Computed values

[transition-state theory with Eckart tunneling on PW6B95-D3(BJ)//ωB97X-D3(BJ)] the gas-phase abstraction Ir(EtCp)(cod) + OH → Ir(cyclo[C(CH2CH2)CHCHCHCH])(cod) + H2O, cod: 1,5-cyclooctadiene (remark: not checked against measurements; overstated, as the saddle lies below the reactants): common logarithm of the high-pressure limiting rate coefficient in cm³ molecule⁻¹ s⁻¹ at 100 °C = -10.9, common logarithm of the high-pressure limiting rate coefficient in cm³ molecule⁻¹ s⁻¹ at 200 °C = -11.4, common logarithm of the high-pressure limiting rate coefficient in cm³ molecule⁻¹ s⁻¹ at 300 °C = -11.8, common logarithm of the high-pressure limiting rate coefficient in cm³ molecule⁻¹ s⁻¹ at 400 °C = -12.0